First-principles data

## K2GeF6 in P-3m1, -1.2% biaxial strain parallel to (0001)
GGA-PBEsol results
ε⊥ (normal to the (0001) plane): 0.807 %

## YPd4Cu2Si in R-3m, -0.75% biaxial strain in the (0001) plane
r²SCAN results
ε⊥ (normal to the (0001) plane): 0.979 %

## HfW2O8 in P-3m1, +2% biaxial strain parallel to (0001)
rev-vdW-DF2 results
ε⊥ (normal to the (0001) plane): -7.928 %

## CuCrO2 in P63/mmc, -0.75% biaxial strain in the (0001) plane
GGA-PBEsol results
ε⊥ (normal to the (0001) plane): 0.442 %

## Sb2Sc2Se3Te3 in R3m, -1% biaxial strain in the (0001) plane
HSE06+D3 results
ε⊥ (normal to the (0001) plane): 0.664 %

## Pt3TeS3Se2 in P3m1, -3% biaxial strain parallel to (0001)
r²SCAN+D3(BJ) results
ε⊥ (normal to the (0001) plane): 7.455 %

## Pd2Pb in P63/mmc, -2% biaxial strain parallel to (0001)
r²SCAN results
ε⊥ (normal to the (0001) plane): 1.887 %

## Y3Ni2MnAl3 in P-62m, -1.5% biaxial strain parallel to (0001)
GGA-PBEsol results
ε⊥ (normal to the (0001) plane): 2.039 %

## Cr2Se3 in P-31c, +3% biaxial strain parallel to (0001)
r²SCAN results
ε⊥ (normal to the (0001) plane): -2.255 %

## Sr2Cu2Al in R-3m, +1.2% biaxial strain parallel to (0001)
r²SCAN results
ε⊥ (normal to the (0001) plane): -0.015 %

## SrB2PtO6 in R-3, -3.6% biaxial strain parallel to (0001)
HSE results
ε⊥ (normal to the (0001) plane): 4.661 %

## Cs2Rb2HgSb2 in R-3m, -1% biaxial strain parallel to (0001)
HSE results
ε⊥ (normal to the (0001) plane): 0.448 %

## TiWS2Se2 in P-3m1, -0.5% biaxial strain parallel to (0001)
r²SCAN+D3(BJ) results
ε⊥ (normal to the (0001) plane): 0.165 %

## high-temperature hexagonal BaAl2O4, +1.2% biaxial strain parallel to (0001)
HSE results
ε⊥ (normal to the (0001) plane): -0.490 %